DFT results

Formula & Space group & Case & Theory & Result \\
\hline
LiSc & P4/mmm & 1:1 superlattice & LDA (VWN) & density of states within about 0.4 eV of the Fermi level 1.312 states/eV per atom \\
ordered Ba₀.₅Sr₀.₅Al₄ & P4/nmm & 2:2 superlattice & PET-OMAD-S (machine-learned potential) & formation energy -0.21 eV per atom \\